Calculated properties

With r2SCAN+SOC, we obtain for AgAu₃ in I4/mmm, no. 139 (remark: doubtful: it includes the strain energy of another functional's geometry) a formation energy of -0.05 eV per atom.
With v2-sregTM, we obtain for Cu₅Ge in Cmmm, no. 65 a density of states within about 0.4 eV of the Fermi level of 0.322 states/eV per atom.
With DFT-r2SCAN, we obtain for MgTi3O6 in R-3 a formation energy of -3.14 eV per atom.
Calculations on a beryllium-for-nickel substitution (Be_Ni) (14-fold site) in Ni₄Ti₃ in R-3, no. 148 (site fraction 1/16) with MS-PBEl yield a density of states within about 0.4 eV of the Fermi level of 0.782 states/eV per atom.